Calculated properties

crystal  case  theory  remark  result
amorphous HfO₂ with a surface F density of 6.7 nm⁻²  tricarbonyl(trimethylenemethane)ruthenium adsorbed on a full inhibitor layer of butanethiol (bound by BuSH + F* → C4H9S* + HF; 4.2 per nm²), less one molecule per cell,, in-plane cell area 1.19 nm²  r2SCAN+rVV10  not checked against measurements; one patch of a glass that a learned potential made; the slab has a lower form  ΔE_ads for the molecularly adsorbed state (negative = stable) -0.78 eV
OH-terminated wz-CoO(0001), 5.7 bridge-bonded OH per nm², a model for cobalt's native oxide  reaction MoO2Cl2 → MoO2Cl* + Cl* at a full inhibitor layer of butylphosphonic acid (bound by BuPO3H2 → PC4H10O3* + H*; 2.8 per nm²), 1.40 nm² periodic slab, gas held at 10 Pa  transition-state theory on HSE06-D3(BJ)//r2SCAN+rVV10  not checked against measurements; the product can fall back, so it assumes a further step that takes 1 s; with estimated vibrations  log10 of the net rate per site in s⁻¹ at 250 °C, for this reaction in the absence of competing ones -5.1; log10 of the net rate per site in s⁻¹ at 400 °C, for this reaction in the absence of competing ones -6.9; log10 of the net rate per site in s⁻¹ at 550 °C, for this reaction in the absence of competing ones -8.0
bare (110) face of tungsten  reaction WCl5 → WCl4* + Cl* at a full inhibitor layer of butanethiol (bound by BuSH → C4H9S* + ½ H2; 6.1 per nm²), in-plane cell area 1.48 nm²  r2SCAN+rVV10  the inhibitors move aside, over an unknown barrier  shorter reacting W-Cl distance at the transition state 3.11 angstrom; longer forming-or-breaking W-Cl distance at the TS 3.65 angstrom; saddle-point distance d_TS between the reacting W atoms 2.77 angstrom
TiN(111) covered by a complete O layer continuing the N sublattice, with H on one third of the O atoms  reaction O-H* + Zr(NMe2)4 → O-Zr(NMe2)3* + HNMe2 (with further changes of bonds; Zr(NMe2)4 = tetrakis(dimethylamido)zirconium), 0.93 nm² periodic slab, gas held at 10 Pa  transition-state theory on r2SCAN+rVV10  this method missed its lab check on sticking probabilities; a lower, reacted state exists; an upper limit; no saddle was found; other bonds change too  log10 of the net rate per site in s⁻¹ at 150 °C, for this reaction in the absence of competing ones 4.2; log10 of the net rate per site in s⁻¹ at 250 °C, for this reaction in the absence of competing ones 4.1; log10 of the net rate per site in s⁻¹ at 350 °C, for this reaction in the absence of competing ones 4.1; log10 of the net rate per site in s⁻¹ at 450 °C, for this reaction in the absence of competing ones 4.1
bare (111) face of copper  triethylaluminium adsorbed on a full inhibitor layer of aniline (bound by aniline → C6H6N* + ½ H2; 5.4 per nm²), less one molecule per cell,, in-plane cell area 1.48 nm²  r2SCAN+rVV10  not checked against measurements  ΔE_ads for the molecularly adsorbed state (negative = stable) -0.72 eV
amorphous MoO3 with 4.1 OH per nm² (a model of molybdenum's native oxide), carrying the product of O-H* + Ru(C6H6)(chd) → O-Ru(C6H6)(chd·H)*  reaction Ru(C6H6)(chd·H)* + H2 → RuH(C6H6)* + chd·H2, in-plane cell area 1.46 nm²  rev-vdW-DF2//r2SCAN+rVV10  not checked against measurements; one patch of a glass that a learned potential made; the precursor's own reaction is doubtful  reaction energy before product desorption, relative to the separated reactants 1.16 eV; reaction energy from the separated reactants to the separated products 1.88 eV; ΔE_r for non-interacting reactants going to non-interacting products, with the surface annealed 1.53 eV; product desorption energy 0.73 eV
a-Ta₂O₅ (4.7 OH/nm²) bearing O-MoH(C₅H₅)₂* formed by O-H* + Cp2MoH2 → O-MoH(C₅H₅)₂* + H₂  reaction MoH(C5H5)2* + H2 → MoH2(C5H5)2* + H* (with that H on an atom that held the fragment, and then MoC10H12 leaves to the gas), in-plane cell area 1.27 nm²  rev-vdW-DF2//r2SCAN+rVV10  not checked against measurements; a lower path may exist; one patch of a glass that a learned potential made; the precursor's own reaction is doubtful; the slab has a lower form  E_a from the adsorbed state 1.15 eV; transition-state energy relative to the separated reactants 1.09 eV
bare Co(0001)  reaction [C2H3O2]* + CoCp2 → C5H5* + [C2H3O2]Co(C5H5)* (CoCp2 = bis(cyclopentadienyl)cobalt) at a full inhibitor layer of acetic acid (bound by AcOH → C2H3O2* + ½ H2; 6.8 per nm²), less one molecule per cell,, 1.47 nm² cell  rev-vdW-DF2//r2SCAN+rVV10  not checked against measurements; an unconfirmed saddle; its electronic state is in doubt  E_a from the adsorbed state 1.77 eV
a-Al₂O₃ (7.2 OH/nm²)  reaction Ru(acac)3 → Ru(acac)2* + acac* (Ru(acac)3 = tris(acetylacetonato)ruthenium), in-plane cell area 2.22 nm²  HSE06-D3(BJ)//r2SCAN+rVV10  r2SCAN+rVV10 missed its lab check on barriers; one patch of a glass that a learned potential made; the slab has a lower form  transition-state energy relative to the separated reactants 0.37 eV; max ΔE‡ from a minimum on the path 2.05 eV
a-SiO₂ (4.1 OH/nm²)  MoCl5 adsorbed on a full inhibitor layer of (dimethylamino)dimethyl(octyl)silane (bound by SiMe2(nOct)(NMe2) + H* → SiC10H23* + C2H7N; 2.8 per nm²), less one molecule per cell,, in-plane cell area 1.45 nm²  HSE06-D3(BJ)//r2SCAN+rVV10  not checked against measurements; a better pose may have been missed; one patch of a glass that a learned potential made; the reference layer relaxed to a lower form; the slab has a lower form  ΔE_ads for the molecularly adsorbed state (negative = stable) -0.75 eV
bare Ru(10-10)  HfCl4 adsorbed on a full inhibitor layer of (dimethylamino)trimethylsilane (bound by SiMe3(NMe2) → SiC5H14N* + ½ H2; 2.2 per nm²), 0.92 nm² cell  rev-vdW-DF2//r2SCAN+rVV10  not checked against measurements; it binds more strongly between the inhibitors; its electronic state is in doubt; r2SCAN+rVV10's magnetism here may be an artefact  ΔE_ads for the molecularly adsorbed state (negative = stable) -0.71 eV
bare (110) face of molybdenum  triisobutylaluminium adsorbed on a full inhibitor layer of aniline (bound by aniline → C6H6N* + ½ H2; 2.6 per nm²), in-plane cell area 1.54 nm²  transition-state theory on rev-vdW-DF2//r2SCAN+rVV10  not checked against measurements; with estimated vibrations  Arrhenius activation energy E_a,des for desorption of the intact molecule, T = 250 °C 0.88 eV; log10 k_des (k_des in s⁻¹) for desorption of the intact molecule at 150 °C 8.9; log10 k_des (k_des in s⁻¹) for desorption of the intact molecule at 250 °C 10.9; log10 k_des (k_des in s⁻¹) for desorption of the intact molecule at 350 °C 12.3
β-Si3N4(0001) with 6.0 OH and 6.0 NH per nm²  (benzene)(1,3-cyclohexadiene)ruthenium adsorbed, 1.50 nm² cell  ωB97M-V//r2SCAN+rVV10  not checked against measurements; the slab has a lower form  ΔE_ads for the molecularly adsorbed state (negative = stable) -0.87 eV